Computed values

an isolated pair of neutral Ba and Hf atoms, lowest electronic state found, head-on collision, by centre-of-mass energy | scalar-relativistic Hartree-Fock (remark: not checked against measurements; lacks spin-orbit coupling, which matters here) | distance of closest approach at 3 eV: 2.293 angstrom | distance of closest approach at 10 eV: 1.935 angstrom | distance of closest approach at 30 eV: 1.623 angstrom | distance of closest approach at 100 eV: 1.294 angstrom | distance of closest approach at 300 eV: 1.015 angstrom
amorphous oxide of Ga and Zn in the atomic ratio 1:2, O atom (bonded to 1 Ga and 3 Zn; 3.05 Å from the defect) at interstitial H (charge +1; as a hydroxyl; nearest metals Zn at 2.3 Å, Ga at 2.4 Å, Ga at 2.8 Å, Zn at 3.0 Å and Zn at 3.1 Å) | HSE06 on r²SCAN geometries (remark: such values missed their lab check; a learned potential made the glass; includes a lasting rearrangement of the glass) | ¹⁷O quadrupolar coupling constant C_Q: -3.18 MHz
gas-phase dissociative ionization e⁻ + Si(iPr)F2 → Si(iPr)F + F⁺ + 2 e⁻ | ωB97M-V//ωB97X-D3(BJ) (remark: not checked against measurements) | thermochemical threshold Eth(0 K): 22.50 eV
hydroxylated α-cristobalite SiO2(101) with 4.9 single silanols per nm², reaction O-WF5* + AlEt3 → O-WEtF4* + AlEt2F (ligand swap with a co-reactant; following O-H* + WF6 → O-WF5* + HF; the grafted W is bonded to one O of the surface), periodic surface cell, 1.63 nm² | r²SCAN+rVV10 (remark: the saddle covers only part of the step) | difference in zero-point energy between the transition state and the adsorbed state: 0.00 eV | zero-point vibrational energy (ZPVE) correction to the TS energy, relative to the separated reactants: 0.00 eV
the reaction Co(CH3N(CH2)CH2CH2N(CH3)CH3)Cl2* → CoCl2* + CH3N(CH2)CH2CH2N(CH3)CH3* on Al/Co-terminated CoAl(110) | RPBE//rev-vdW-DF2 (remark: the barrier may be too low, as DFT didn't follow the whole path) | reaction barrier measured from the adsorbed reactant: 0.84 eV
monoclinic hafnium oxide (P2_1/c), tin–hydrogen complex (Sn_{Hf}–H_{i}), charge 0, spin 1/2, about C1 symmetry, nucleus: O with 3 Hf at 2.11 to 2.25 Å and 1 Sn at 2.18 Å, 2.18 Å from the atom with the most spin | DD-PBE0 on HSE06 geometries (remark: this charge is never the stable one) | ¹⁷O hyperfine coupling (Axx + Ayy + Azz)/3: -50.4 MHz | electron–nuclear dipolar coupling constant T for ¹⁷O (A∥ = A_iso + 2T): -6.14 MHz | electric quadrupole interaction constant eQV_zz/h of O-17: -1.92 MHz | spin-up minus spin-down electron count in the atom's Voronoi cell: 0.047 electrons
reaction Ti(CH3)Cl3* + Si* → Ti(CH3)Cl2* + SiCl* on Si-terminated C54-TiSi2(111) | optB88-vdW//rev-vdW-DF2 (remark: this method puts whole depositions too far uphill; the surface itself rearranges; a pose that displaces a surface atom is lower) | reaction energy E_rxn, non-interacting separate adsorbates: 0.37 eV
clean α-Al2O3(0001) slab, surface Al atom (bonded to 3 O, and to F of the adsorbate; 0.5 Å above the adsorbate-free surface's top heavy atom; one of 2 alike) beside reacted WF6 (split into F4W (on Al and O) and 2 × F (on Al)), surface concentration Γ = 0.73 nm⁻² | r²SCAN ΔSCF on r²SCAN+rVV10 geometries (remark: its lab check passed, but had no case like this; other products may be lower) | aluminum 2p3/2 core-electron binding energy shift (ΔCEBE) from the same level in the substrate: -0.20 eV | initial-state component of the Al 2p3/2 binding energy shift with respect to the substrate line: -0.77 eV | Al 2p3/2 XPS shift due to final-state effects, measured from the substrate's own peak: 0.57 eV
isolated system of one neutral lithium atom and one neutral zinc atom, lowest state identified, atoms colliding head-on, vs. initial relative kinetic energy | scalar-relativistic PBE0 (remark: not checked against measurements) | distance of closest approach at 1000 eV: 0.266 angstrom | distance of closest approach at 3000 eV: 0.1576 angstrom
bare Ta(110), ordered monolayer of the thiol C6H6S (R-SH → RS* + ½ H2, R = phenyl) | r²SCAN+rVV10 on rev-vdW-DF2 geometries (remark: this kind of calculation missed its lab check; at one density or more, a packing with broken molecules is lower, so the layer may not last) | SAM packing density with the lowest energy per adsorbate (3.72 vs 4.35 vs 5.21): 3.72 molecules/nm²
TiN (100), bare, reaction MoOCl4 → MoOCl3* + Cl* at a full inhibitor layer of aniline (bound by aniline → C6H6N* + ½ H2; 4.5 per nm²), simulation cell cross-section 1.78 nm² | rev-vdW-DF2//r²SCAN+rVV10 (remark: not checked against measurements; an unconfirmed saddle; its electronic state is in doubt; the adsorbed precursor is ionized, so this holds only at about one per cell; the top may be a constrained point on the way into the layer) | reaction barrier from the adsorbed state: 1.18 eV
native oxide of tungsten, modeled as amorphous WO3 with 4.1 OH per nm², reaction O-H* + Hf(NMe2)4 → O-Hf(NMe2)3* + HNMe2 (Hf(NMe2)4 = tetrakis(dimethylamido)hafnium) at a full inhibitor layer of bis(dimethylamino)dimethylsilane (bound by SiMe2(NMe2)2 + 2 H* → SiC4H13N* + C2H7N; 2.0 per nm²), less one molecule per cell,, A = 1.46 nm², P = 10 Pa | transition-state theory on HSE06-D3(BJ)//r²SCAN+rVV10 (remark: not checked against measurements; from a constrained structure, not a true saddle; one patch of a glass that a learned potential made; the true top may be higher; with estimated vibrations) | common logarithm of the net per-site reaction rate in s⁻¹ at 150 °C, competition from other reactions ignored: -6.6 | common logarithm of the net per-site reaction rate in s⁻¹ at 250 °C, competition from other reactions ignored: -6.4 | common logarithm of the net per-site reaction rate in s⁻¹ at 350 °C, competition from other reactions ignored: -6.2
an isolated pair of neutral Cr and W atoms, lowest electronic state found, the interaction energy over the bare nuclei's repulsion | scalar-relativistic r²SCAN (remark: not checked against measurements) | Coulomb screening function at an internuclear distance of 0.7 Å: 0.0181 | Coulomb screening function at an internuclear distance of 0.8 Å: 0.0115 | Coulomb screening function at an internuclear distance of 0.9 Å: 0.00737
wurtzite AlN with Zn on 8.33% of the cation sites and Zr on 8.33% of the cation sites, (0001) film at +3% biaxial strain, one quasi-random Al40Zn4Zr4N48 cell, single domain | DFT (LDA) (remark: not checked against measurements) | stiffness tensor element c11: 311 GPa | stiffness tensor element c12: 114 GPa | stiffness tensor element c13: 119 GPa | stiffness tensor element c33: 221 GPa | stiffness tensor element c44: 113 GPa
reaction Ru(C6H6)(chd)* → Ru(cyclo[CCHCHCHCHCH])(chd)* + H* on Ru(0001) precovered with 2.5 CN per nm², 1.59 nm² cell, chd: 1,3-cyclohexadiene | RPBE//rev-vdW-DF2 (remark: any barrier to entering the layer is left out) | apparent activation barrier, referenced to the gas-phase reactant: 0.72 eV
W (Im-3m) | PBEsol on rescaled r²SCAN geometries | bulk DOS at the Fermi level: 0.442 states/(eV atom)
gaseous Ti(NHMe)(OMe)3, name: trimethoxo(methylamido)titanium | PBE0-D3(BJ)//ωB97X-D3(BJ) (remark: not checked against measurements) | vertical ionization energy: 8.25 eV | adiabatic ionization energy (AIE): 7.35 eV | EA_ad: 0.30 eV | negative-ion vertical detachment energy: 1.01 eV
bare Cu(111), tetrakis(dimethylamido)hafnium adsorbed on a full inhibitor layer of methanesulfonic acid (bound by MeSO3H → CH3SO3* + ½ H2; 5.4 per nm²), less one molecule per cell,, 1.48 nm² cell | transition-state theory on rev-vdW-DF2//r²SCAN+rVV10 (remark: not checked against measurements; the inhibitors move aside, over an unknown barrier; the reference layer relaxed to a lower form; with estimated vibrations) | Arrhenius activation energy Ea,des for desorption of the intact molecule, T = 250 °C: 0.98 eV | decadic logarithm of the molecular desorption rate constant in s⁻¹ at 150 °C: 10.6 | decadic logarithm of the molecular desorption rate constant in s⁻¹ at 250 °C: 12.9
amorphous Al2O3 on an amorphous InGaZn4O7 substrate, O atom (bonded to 1 H at 0.96 Å, 1 Al at 1.90 Å and 1 In at 2.26 Å; bonded to the added H; 1.2 Å into the amorphous Al2O3 from the interface) at an O vacancy with added 2 H (charge +2; 0.1 Å into the amorphous Al2O3 from the interface) in a stack | HSE06 ΔSCF (remark: atoms' shifts narrowly missed their lab check; one small model of the interface; includes a wider rearrangement of the stack; atoms move off their sites) | defect-induced shift in the O 1s binding energy of the same atom: 1.86 eV
A-type lanthanum oxide, interstitial hydrogen, total spin moment of 1 μB in the 0 charge state and 0 μB in the -1 charge state, with a metastable structure in the 0 charge state | hybrid DFT (HSE06) (remark: one charge is never the lowest (negative U); the host also self-traps holes; from an extrapolated curve; such barriers missed their lab check, and real ones can be far lower) | classical barrier for hole capture at charge state -1 (configuration-coordinate diagram): 0.08 eV
hexagonal LaZnGa (P6_3/mmc), relaxed using the r2SCAN functional | DFT (PBEsol) | average carrier speed at the Fermi level: 4.47 ×10⁵ m/s
bare WC(0001), ending in W, bis(ethylcyclopentadienyl)ruthenium adsorbed on a full inhibitor layer of aniline (bound by aniline → C6H6N* + ½ H2; 3.4 per nm²), 0.88 nm² cell | rev-vdW-DF2//r²SCAN+rVV10 (remark: not checked against measurements; crowded by its periodic images) | adsorption energy for molecular (undissociated) adsorption, negative if favourable: -0.94 eV
pristine Mo(110), MoCl5 adsorbed on a full inhibitor layer of hexanethiol (bound by HexSH → C6H13* + S* + ½ H2; 2.6 per nm²), less one molecule per cell,, simulation cell cross-section 1.54 nm² | transition-state theory on optB88-vdW//r²SCAN+rVV10 (remark: not checked against measurements; its electronic state is in doubt; with estimated vibrations) | Arrhenius activation energy Ea,des for desorption of the intact molecule, T = 400 °C: 5.76 eV | decadic logarithm of the molecular desorption rate constant in s⁻¹ at 250 °C: -37.4 | decadic logarithm of the molecular desorption rate constant in s⁻¹ at 400 °C: -25.0 | decadic logarithm of the molecular desorption rate constant in s⁻¹ at 550 °C: -17.2
attack of H3PO4(aq) that breaks the Si–N bond of Si(NH2)2F-NHSiH3 (a cluster representing silicon nitride), associative attack at 1 molar etchant, with 4 more water molecules included explicitly | ωB97M-V/SMD//B3LYP-D4 (remark: this method missed its lab check) | electronic energy ΔE of the prereaction complex referenced to the free reactants: -60.0 kJ mol⁻¹ | electronic energy of the first transition state (Si-O bond formation) relative to the separated reactants: -59.2 kJ mol⁻¹ | electronic energy of formation of the first intermediate (adduct) from the isolated reactants: -115.8 kJ mol⁻¹ | ΔE(TS2, 2 H transfers) relative to separated reactants: -84.4 kJ mol⁻¹ | ΔE_elec of INT2 (adduct) vs. separated reactants: -141.9 kJ mol⁻¹ | electronic energy of TS3 (Si–O bond formation) relative to separated reactants: -120.3 kJ mol⁻¹